Calculated properties

formula & system & functional & remark & result \\
\hline
gas-phase ion-pair formation e⁻ + Ir(Me-amd)(C2H4)2 → Ir(Me-amd)(C2H4)⁻ + C2H4⁺ + e⁻ & Me-amd: N,N'-dimethylacetamidinato & r²SCAN-D4//ωB97X-D3(BJ) & not checked against measurements & reaction threshold energy from thermochemistry at 0 K 11.48 eV \\
(101) surface of α-cristobalite SiO$_2$ with 4.9 Q³ silanols/nm² & band of the O-H stretch of weakly hydrogen-bonded OH bonded to Si (one mode per cell) at the reacting site after the step Mo(CO)6 → Mo(CO)5* + CO, in-plane cell area of 1.6 nm² & r²SCAN+rVV10 & such values missed their lab check in r2SCAN+rVV10; the product may have lower forms; rough for a hydrogen-bonded group & anharmonic frequency (Morse estimate) 3621 cm-1 \\
BBB(ads) on Al$_3$Sc(111) with Al/Sc termination & - & optB88-vdW//rev-vdW-DF2 & the same calculation in rev-vdW-DF2 missed its lab check & ΔE$_f$ [BH$_3$(g)/H$_2$(g) reference] -0.84 eV \\
Cp adsorbed on Al/Ni-terminated NiAl(110) precovered with 2.4 Ni(Cp) per nm² & in-plane cell area 1.64 nm² & optB88-vdW//rev-vdW-DF2 & the same calculation in rev-vdW-DF2 missed its lab check on clean surfaces & ΔE$_f$ [CH$_4$(g)/H$_2$(g) reference] 5.95 eV \\